Calculated properties

At the r2SCAN molecular dynamics level, the recoil ejection of Br from the surface of Br-modified a-HfO2 (O → 2 Br, 0.8 per nm²), initially bare (1.19 nm² slab at 0 K, Br launched at 6.696 eV along the outward normal from 0.40 Å below the top atom, 2 bonds to substrate Hf, single run) (remark: the fragment may still share charge with the slab where its flight was stopped; a learned potential made the glass) shows a spin moment inside the atomic spheres of the bromine at 14.34 fs of 0.00 μ_B, a spin moment inside the atomic spheres of the bromine at 26.45 fs of 0.00 μ_B, a spin moment inside the atomic spheres of the bromine at 42.26 fs of 0.00 μ_B, a spin moment inside the atomic spheres of the bromine at 59.65 fs of 0.00 μ_B, a spin moment inside the atomic spheres of the bromine at 77.65 fs of 0.00 μ_B and a spin moment inside the atomic spheres of the bromine at 95.65 fs of 0.00 μ_B.
According to RPBE, Ge at the Σ11 (113)[1-10] symmetric tilt grain boundary of fcc Cu (area per solute atom of 0.85 nm²) (remark: the same calculation in r2SCAN missed its lab check) has a min E_seg vs. substitutional solute in bulk Cu (E_seg < 0: segregation favored) of -0.12 eV.
According to B3LYP-D4/C-PCM, the Si-O bond-breaking step in wet etching of Al silicate by aqueous HF plus H3O⁺ (cluster model SiF3-OAl(OH)2(H2O)) (1 M pre-complexed etchant, +3 explicit H2O, associative route) (remark: this method missed its lab check; the metal has fewer neighbors than in many solids, so may react far more easily than its film; the metal may hold too few waters; forms with a further bridge, which can be much lower, were left out) has a free energy rise between the two structures that determine the ωB97M-V barrier (25 °C) of 47.7 kJ mol⁻¹.
According to DD-PBE0 on HSE06 geometries, an Os substitutional on Ti (Os_Ti) in rutile titanium dioxide in P4_2/mnm (charge +1, spin 3/2, about D2h symmetry, nucleus: O with 1 Os at 1.96 Å and 2 Ti at 1.99 to 2.00 Å, 1.96 Å from the atom with the most spin, mean of 2 alike) has a Fermi contact hyperfine coupling a_iso of ¹⁷O of 0.21 MHz, an anisotropic ¹⁷O hyperfine coupling constant b (A∥ = a + 2b) of 2.57 MHz, a ¹⁷O quadrupolar coupling constant CQ of -3.88 MHz and an atomic spin population (Voronoi partitioning) of 0.102 electrons.
According to harmonic transition-state theory on optB88-vdW//rev-vdW-DF2, the reaction Ru(CH2CHCHCH2)(PhEt)* → Ru(CH2CHCHCH)(PhEt)* + H* on Ru(10-11) (PhEt: ethylbenzene) (remark: the same calculation in rev-vdW-DF2 missed its lab check on barriers) has a 300 °C reverse rate constant per site at unit coverages, log10(k/s⁻¹) of 9.6.
According to HSE06 + one-dimensional multiphonon theory, a H interstitial complexed with a Mg substitutional on Si (H_i–Mg_Si) in beta-silicon nitride (total magnetic moment 1 μB for q = -2 and 0 μB for q = -3) (remark: one charge is never the lowest (negative U); it has rearranged away from the named sites; the pair isn't bound at some charges; one vibration describes it poorly; the repulsion is overstated; depends on where the coupling is taken; such values missed their lab check badly, and real capture can be far faster) has a direct non-radiative multiphonon capture cross-section for electrons at 300 K, defect initially in charge state -2 of 1.9e-20 cm², a direct non-radiative multiphonon capture cross-section for electrons at 150 K, defect initially in charge state -2 of 5.6e-22 cm², a direct non-radiative multiphonon capture cross-section for electrons at 450 K, defect initially in charge state -2 of 1e-19 cm², a Cn (300 K, direct multiphonon capture, defect charge q = -2 before capture) of 2.6e-13 cm³/s and a thermal activation energy of σn near 300 K, electron capture at q = -2 of 0.12 eV.
According to r2SCAN+rVV10, a top La atom (originally bonded to 8 Cl) carrying 3 Br (the surface has 3 Cl fewer) on LaCl3(10-10) (periodic surface cell, 1.96 nm² in area) has a net Bader charge on the La atom of 2.10 e, a sum of the Bader charges of the ligands of -2.01 e, a Δz(La), outward positive of 0.04 Å, a d_min(La–surface) of 2.89 Å and a CN of La to the surface (remaining bonds, excluding ligands) of 5.
At the DFT-r2SCAN level, interstitial C paired with Si substituting for Cu in copper dialuminide in I4/mcm (θ phase, supercell of 96 sites, pair separation 3.83 Å, 1 common host neighbour, C coordinated by 4 Al) shows a shortest carbon-aluminum distance of 1.95 Å.
At the DFT-PBEsol level, a single Ge adatom on monolayer 1T-ZrS2 (remark: not checked against measurements) shows an energy of adsorption from the free atom (negative for stable adsorption) of -3.298 eV.
According to DFT-r2SCAN, an N dangling bond (backed by two Si) near the interface of Si3N4 on GaN(1-100) (within non-crystalline Si3N4, 1.5 Å from interface no. 1) (remark: one site in one model; the same calculation in HSE06 missed its lab check) has an effective Hubbard correlation energy U of the defect at charge 0 of 0.99 eV.
At the transition-state theory on r2SCAN+rVV10 level, the sodium adatom on graphene (remark: this method missed its lab check on barriers) shows a single-path hopping rate in the most favorable direction at 25 °C of 1.2e+11 s⁻¹ and a single-path hopping rate in the most favorable direction at 100 °C of 2.7e+11 s⁻¹.
At the HISS level, Mg on Cu's site in Cu2O in Pn-3m (net spin 0 μB at charge +1 and 1 μB at charge 0) (remark: it has rearranged away from the named sites) shows a configuration-coordinate difference ΔQ between the q = +1 and q = 0 equilibrium geometries of 3.29 amu^½ Å and a maximum ionic displacement between the +1 and 0 charge states of 0.18 Å.
At the HSE06-D3(BJ)//r2SCAN+rVV10 with a ωB97M-V cluster correction level, the reaction O-H* + GeCl4 + NH3 → O-GeCl3* + NH3·HCl (first ligand exchange) on α-cristobalite SiO2(101) at a hydroxyl coverage of 4.9 nm⁻² (one OH per silanol Si) (simulation box cross-sectional area: 1.63 nm2) (remark: not checked against measurements) shows a joint adsorption energy of both molecules before reaction, negative if bound of -1.20 eV and a ΔE_rxn from separated reactants to products still adsorbed on the surface of -1.79 eV.
According to DD-r2SCAN, an Y substitutional on Ge (Y_Ge) in hexagonal germanium dioxide (total magnetic moment 2 μB for q = +1 and 1 μB for q = 0) (remark: it has rearranged away from the named sites; the same atoms are lower as another defect; the spin is unsure; such values missed their lab check) has a relaxation energy in charge state +1, from the equilibrium geometry of charge state 0 of 1.57 eV and a relaxation energy in charge state 0, from the equilibrium geometry of charge state +1 of 1.99 eV.
According to RPBE on rescaled r2SCAN geometries, the germanium–oxygen pair, where germanium replaces silicon and oxygen is displaced from the center of a vacant nickel site, in nickel monosilicide in Pnma (structure type: MnP, supercell size: 96 sites) (remark: not checked against measurements; may include binding to the vacancy beside O; only an order of magnitude, with no vibrational entropy) has a log10 of the equilibrium association constant K = [XY]/([X][Y]) in dilute solution at 100 °C (pair and free-solute concentrations per host atom) of 4.1 and a log10 of the equilibrium association constant K = [XY]/([X][Y]) in dilute solution at 400 °C (pair and free-solute concentrations per host atom) of 2.5.
According to DFT-r2SCAN, an O atom (bonded to 1 In, 2 Ga and 1 Zn; to 1 In and 2 Ga without the defect; 3.61 Å from the defect) at interstitial H (charge +1; as a hydroxyl; nearest metals Zn at 2.4 Å, Ga at 2.4 Å, In at 2.4 Å, Zn at 2.6 Å and In at 2.7 Å) in a-In–Ga–Zn–O with cation ratio In:Ga:Zn = 2:1:3 (remark: such values missed their lab check; a learned potential made the glass; includes a lasting rearrangement of the glass; the sign means little, as η is near 1) has an electric quadrupole coupling constant C_Q of the O-17 nucleus of -2.32 MHz and an asymmetry parameter of the nuclear quadrupole interaction of 0.93.
At the detailed balance with unit sticking on r2SCAN+rVV10//rev-vdW-DF2 level, Ru(Me-amd)2(CO)2 adsorbed on Al/Ru-terminated RuAl(110) (Me-amd: N,N'-dimethylacetamidinate) (remark: the same calculation in rev-vdW-DF2 missed its lab check on binding energies; some starts fell apart, so it may be short-lived; the slab's lower magnetic state isn't used) shows a log10 of the desorption rate constant in s⁻¹ at 200 °C of -26.3, a log10 of the desorption rate constant in s⁻¹ at 300 °C of -17.2 and a log10 of the desorption rate constant in s⁻¹ at 400 °C of -10.9.
At the r2SCAN + transition-state theory level, interstitial H in a non-crystalline In-Ga-Zn mixed oxide (In:Ga:Zn = 1:2:1 by moles of metal) (171-atom model no. 3) (remark: a learned potential made the glass; the activation energy is too high, to judge by measurements) shows a log10 of the defect diffusion coefficient in cm²/s for charge state +1 at 100 °C of -17.8.
At the DFT-r2SCAN level, a Si vacancy with added 3 H near the interface of HfO2/SiO2 on Si0.75Ge0.25(001) strained to Si (3.1 Å into the Si0.75Ge0.25 from interface 1, the upper (001) face of Si0.75Ge0.25 against SiO2) (remark: one site in one model; the defect moves or rebonds away from this site; not checked against measurements) shows a binding energy (positive if bound) relative to 3 separate atoms of interstitial H 6.6 Å into the Si0.75Ge0.25 (Fermi level at mid-gap of Si0.75Ge0.25) of 6.65 eV and a binding energy (positive if bound) relative to 3 separate atoms of interstitial H 6.6 Å into the Si0.75Ge0.25 (Fermi level at the CBM of Si0.75Ge0.25) of 5.37 eV.
At the ωB97X-D3(BJ) level, the transition state of the gas-phase ligand exchange Hf(N(CH3)2)3Cp + AlCl3 → Hf(N(CH3)2)3Cl + AlCpCl2 (singlet-state reaction) shows a Hf-C distance (breaking bond) of 2.51 Å, a MBO of the breaking Hf–C bond of 1.52, an Al-Cl distance (breaking bond) of 2.91 Å, a MBO of the breaking Al–Cl bond of 0.17, a Hf···Cl separation in the nascent bond of 2.50 Å and a Hf–Cl Mayer bond order (forming bond) of 0.82.
According to PBEsol on HSE06 geometries, a Si substitutional on B complexed with a Si substitutional on B (Si_B–Si_B) in boron nitride in F-43m (charge +1, spin 1/2, about C2v symmetry, nucleus: Si with 4 N at 1.70 to 1.73 Å, part of the defect and with the most spin, mean of 2 alike) (remark: the isotropic part lacks core polarization) has an isotropic HFCC of ²⁹Si of -57.9 MHz and a silicon-29 dipolar hyperfine coupling constant (A∥ − A_iso)/2 of -20.7 MHz.
At the rev-vdW-DF2 level, an ordered monolayer of the thiol C12H23F3S (R-SH → RS* + ½ H2, R = 12,12,12-trifluorododecyl) on clean Ir(111) single-crystal surface (molecular coverage 4.49 nm⁻², 2 per periodic cell) (remark: this kind of calculation missed its lab check; such tilts were far too large) shows an average inclination of the tails to the substrate normal of 38 deg.
At the DFT-HSE06 level, La on Zr's site in ZrSiO4 in I41/amd (charge 0, spin 1/2, about C1 symmetry, nucleus: La with 8 O at 2.32 to 2.48 Å, part of the defect, 4.87 Å from the atom with the most spin) (remark: the defect's images may have set the spin's place; the isotropic part lacks core polarization) shows a smallest-magnitude principal value of the ¹³⁹La hyperfine tensor of 4.22 MHz, an intermediate-magnitude principal value of the HFC tensor A(¹³⁹La) of 4.29 MHz and a largest-magnitude principal value of the ¹³⁹La hyperfine tensor of 26.5 MHz.
According to rev-vdW-DF2, Ti(CH2)(CH3)Cp2 adsorbed on Si/Ti-terminated Ti5Si3(0001) (remark: this method missed its lab check; a bond is so stretched that an adsorbate may be little more than its pieces; the program warned about an electronic state; an adsorbate's ring lies on the surface, and has nearly left its metal) has a formation energy relative to Ti(s), CH4(g) and H2(g) of 9.00 eV.